| Compound | Space group | Functional | Result |
|---|---|---|---|
| RhInSn3 | C2/m | DFT (r2SCAN) | electronic density of states N(E_F) with SO coupling 0.33 per eV per atom |
| ScAu | Cmcm | DFT (r2SCAN) | electronic density of states N(E_F) with SO coupling 0.76 per eV per atom |
| URu2Zn20 | Fd-3m | DFT (r2SCAN) | electronic density of states N(E_F) with SO coupling 0.30 per eV per atom |
| Zr3NiIr2Zn2In | Amm2 | DFT (r2SCAN) | electronic density of states N(E_F) with SO coupling 0.58 per eV per atom |
| La2YMg3Ir2Pt | Amm2 | DFT (r2SCAN) | electronic density of states N(E_F) with SO coupling 0.52 per eV per atom; cohesive energy with SOC 4.63 eV atom⁻¹ |
| YTi2CoIr | I4mm | DFT (r2SCAN) | electronic density of states N(E_F) with SO coupling 0.70 per eV per atom; cohesive energy with SOC 5.44 eV atom⁻¹ |
| FeNi2Pt | I-4m2 | DFT (r2SCAN) | electronic density of states N(E_F) with SO coupling 0.95 per eV per atom; cohesive energy with SOC 4.93 eV atom⁻¹ |
| Ti4Ir2Pd3 | C2/m | DFT (r2SCAN) | electronic density of states N(E_F) with SO coupling 0.79 per eV per atom |